Simulation summary

Ca,W-codoped polar orthorhombic HfO2 (Pca2₁) with 6.25% Ca and 6.25% W on the cation sites, fully relaxed, single Hf28Ca2W2O64 SQS | LDA (remark: not checked against measurements) | average high-frequency dielectric constant ε∞ 5.29
ordered Ga0.125Al0.875N in No. 8, interstitial gold (Au_i), atomically ordered alloy | r²SCAN (remark: this charge state isn't settled) | Q_Bader(Au), q = +2 0.04 e
ferroelectric orthorhombic hafnium oxide, titanium–hydrogen complex (Ti_Hf–H_i), charge -3, spin 1, about C1 symmetry, nucleus: Hf with 7 O at 2.05 to 2.22 Å, 3.46 Å from the atom with the most spin | HSE (remark: hardly checked against measurements for such a metal; the electron may be partly the host's own; the isotropic part lacks core polarization) | ¹⁷⁷Hf A-tensor eigenvalue of smallest magnitude 4.28 MHz | intermediate-magnitude principal value of the ¹⁷⁷Hf hyperfine tensor 4.62 MHz | ¹⁷⁷Hf principal hyperfine coupling constant (largest in magnitude) 4.78 MHz
Y,V-codoped polar orthorhombic ZrO2 (Pca2₁) with 6.25% Y and 6.25% V on the cation sites, zero stress, single Zr28Y2V2O64 SQS, single domain, axis 1 ∥ long axis, axis 3 ∥ P (fluorite reference) | HSE (remark: not checked against measurements; the polar phase is strongly distorted) | C44 61 GPa | C55 22 GPa | C66 65 GPa
gaseous Ta(NH2)3, name: triamidotantalum | binary-encounter-Bethe (BEB) theory on G0W0 levels//ωB97X-D3(BJ) (remark: not checked against measurements) | total electron impact ionisation cross-section at 8 eV 1.51 Å² | total electron impact ionisation cross-section at 10 eV 2.50 Å² | total electron impact ionisation cross-section at 12 eV 3.90 Å² | total electron impact ionisation cross-section at 15 eV 5.89 Å² | total electron impact ionisation cross-section at 20 eV 9.01 Å² | total electron impact ionisation cross-section at 30 eV 12.9 Å²
unmodified tantalum (110), ordered monolayer of the alcohol C12H26O (R-OH → RO* + ½ H2, R = dodecyl), 4.35 molecules/nm², 1 per cell | rev-vdW-DF2 (remark: this kind of calculation missed its lab check; such tilts were far too large) | tail tilt angle θ from the surface normal 37 deg
amorphous In-Ga oxide (In:Ga = 2:1), O atom (bonded to 2 In and 2 Ga; 2.57 Å from the defect) at an O vacancy holding two H (charge 0; as two H on metals; the missing O was bonded to 4 In; nearest metals In at 2.2 Å, In at 2.2 Å, In at 2.3 Å, In at 2.4 Å and Ga at 3.7 Å) | LAK on r2SCAN geometries (remark: such values missed their lab check; a learned potential made the glass) | ¹⁷O quadrupole coupling C_Q (eQV_zz/h) 3.19 MHz
Ti diffusion along the Σ9 (221)[1-10] symmetric tilt grain boundary in fcc Ir | r²SCAN (remark: this method missed its lab check) | Q ∥ [1-10] (incl. any defect formation) 3.03 eV | Q ∥ [11-4] (incl. any defect formation) 3.54 eV | activation energy in the easiest direction minus the bulk value -1.40 eV | activation energy in the easiest direction minus the bulk value, plus the segregation energy -1.63 eV
adsorbed Si3H8 on the Si-terminated CoSi2(111) slab with a preadsorbed acac coverage of 3.4 nm⁻², 1.49 nm² cell, acac: acetylacetonate | RPBE//rev-vdW-DF2 (remark: the same calculation in rev-vdW-DF2 missed its lab check on clean surfaces; the layer has a lower arrangement that the search missed) | chemisorption or physisorption energy (negative if bound) 0.22 eV
3C-silicon carbide, copper at the silicon position (CuSi), 3C polytype, charge -2, spin 1/2, about C1 symmetry, nucleus: C with 3 Si at 1.81 to 1.83 Å and 1 Cu at 2.02 Å, 2.02 Å from the atom with the most spin | HSE | carbon-13 contact hyperfine coupling 25.1 MHz | dipolar part of the ¹³C hyperfine interaction, (A∥ − A_iso)/2 10.4 MHz | integrated spin magnetization in the atom's Voronoi volume 0.102 electrons | s-orbital spin population in the atom's PAW sphere 0.005 electrons | integrated p spin density inside the atomic PAW sphere 0.054 electrons
Al6Re in Cmcm, interstitial Re | RPBE (remark: the same calculation in r2SCAN missed its lab check on diffusion in compounds; a lower path may exist) | migration energy along a 1.22 eV | diffusion activation energy Q along the a axis, defect formation plus migration, stoichiometric composition at 300 °C 3.89 eV | migration energy Em (∥ b) 1.38 eV | activation energy for diffusion along b (formation + migration), stoichiometric crystal at 300 °C 4.05 eV | Em along c 1.72 eV | c-axis diffusion activation energy Q, E_f + Em, stoichiometric composition at 300 °C 4.39 eV
isolated AlN(10-10) slab of 6 cation planes built from the P6_3mc wurtzite phase, 3×2, bare, 1 La for Al per cell (92 Å²), dopants in the cation layer just beneath the outermost one | r2SCAN+rVV10 (remark: not checked against measurements) | layer-resolved mean bond-vector change on doping, cation layer 1 from the dopant side 0.23 Å | layer-resolved mean bond-vector change on doping, cation layer 2 from the dopant side 0.12 Å | layer-resolved mean bond-vector change on doping, cation layer 3 from the dopant side 0.03 Å | layer-resolved mean bond-vector change on doping, cation layer 4 from the dopant side 0.01 Å | layer-resolved mean bond-vector change on doping, cation layer 5 from the dopant side 0.00 Å | layer-resolved mean bond-vector change on doping, cation layer 6 from the dopant side 0.00 Å
rhodium interstitial in amorphous Y2Si2O7, net charge +1, mean of the cells | r²SCAN (remark: not checked against measurements; a learned potential made the glass) | effective migration barrier over 10 Å, measured from the lowest site 2.82 eV
isolated Mo adatom on Al(111) with 25% Pd in the top layer | transition-state theory on PBEsol with r2SCAN+rVV10's prefactor (remark: not checked against measurements; the adatom is partly embedded, or the surface buckles under it; functionals disagree on its spin; the added element's arrangement is assumed) | hopping rate per path in the easiest direction at 25 °C 8.8e-12 s⁻¹ | hopping rate per path in the easiest direction at 100 °C 5.3e-07 s⁻¹ | hopping rate per path in the easiest direction at 250 °C 0.15 s⁻¹ | hopping rate per path in the easiest direction at 400 °C 160 s⁻¹
additional O adatom on Mo(321) already carrying 10.8 O atoms/nm², supercell area of 1.67 nm² | r2SCAN+rVV10//rev-vdW-DF2 (remark: the same calculation in rev-vdW-DF2 missed its lab check on clean surfaces) | formation energy ΔEf with respect to gaseous H2O and H2 -1.28 eV
the gas-phase ligand exchange Ir(acac)(cod) + Al(CH3)3 → Ir(CH3)(cod) + Al(acac)(CH3)2, acac: acetylacetonate, cod: 1,5-cyclooctadiene | PBE0-D3(BJ)//ωB97X-D3(BJ) (remark: not checked against measurements) | enthalpy change of the reaction at 298 K -43.4 kJ/mol